When CdGeTeO6 (P-31m, trigonal) (biaxial ε_∥ = -1.5%, (0001) plane) is calculated with HSE06+D3(BJ), the calculated energy gap is 0.00 eV. When WReS2Te2 (Cm, monoclinic) (P = 6 GPa) is calculated with HISS, the calculated energy gap is 0.00 eV. We ran r2SCAN meta-GGA on Mn2Fe3Ge (P63/mmc, hexagonal) and found that its V/N is 13.2 Å³/atom. As measured, WSe2 (2H, P63/mmc) has a density of 9.4 g/cm³. We ran rev-vdW-DF2 on WSe2 (R-3m) and found that its crystallographic density D_x is 9.360 g/cm³, its average distance from each atom to its closest neighbor is 2.563 Å, its a is 3.281 Å, its lattice parameter c is 39.03 Å and its average of the 6 shortest interatomic distances from the W site is 2.563 Å.